Within r²SCAN, Bi substituting for Se in a sheet of Si2Se (1 in 16) (remark: doubtful) is found to have an EA of 4.62 eV. A freestanding sheet of LiCN₄H₂O was studied in vdW-DF3-opt2, where its EA equals 1.66 eV. Within r²SCAN, N substituting for O in a sheet of TeO3 (1 in 24) is found to have an EA of 6.94 eV. Within HSE, the (001) surface of FeGeO3 clinopyroxene [C2/c] (10.0 Å film) is found to have an EA of 4.16 eV. Within HSE, the (100) surface of Ta2VO6 [P42/mnm] (7.1 Å film) (remark: not the ground state) is found to have an EA of 3.93 eV. Within HISS+SOC, the (0001) surface of Na2Li2PbSb2 [R-3m] (8.4 Å film) is found to have an EA of 2.00 eV. Within GGA-PBEsol, I substituting for Te (site 2 of 2) in a sheet of Mo5S7SeTe2 (16.7% I) (remark: doubtful) is found to have an EA of 4.18 eV. A neutral Se vacancy (V_Se) in a sheet of BSe (36 atoms/cell) was studied in WC, where its EA equals 3.86 eV. Within LDA, a (010) film of CaO3 (about 9 Å thick, with Se for the outermost O) is found to have an EA of 4.45 eV. Ag₃CsSe₂(100) [C2/m, No. 12] (thickness t = 7.6 Å) was studied in HSE, where its EA equals 2.84 eV. Within r2SCAN+D3(BJ)+SOC, the (11-20) surface of BaCa2Br6 [P-31m] (14.7 Å film) is found to have an EA of 2.21 eV. Within r²SCAN, BaSiTe₃(100) [P1̄, No. 2] (thickness t = 22.6 Å) is found to have an EA of 3.42 eV. The (11-20) surface of α-Ga2O3 [R-3c] (5.0 Å film) was studied in r²SCAN, where its EA equals 5.02 eV. As measured, Ga2O3 (C2/m) has an electron affinity of 4 eV. Within LDA, Mg₂MnSe₃(100) [Imm2, No. 44] (thickness t = 4.2 Å) (remark: not the ground state) is found to have an EA of 4.37 eV. A freestanding sheet of CuSTl [P4/nmm, No. 129] (1-layer-thick film) was studied in r2SCAN+rVV10, where its EA equals 2.46 eV. Within r²SCAN, AtFr(110) [Pm3̄m, No. 221] (thickness t = 13.2 Å) is found to have an EA of 1.89 eV.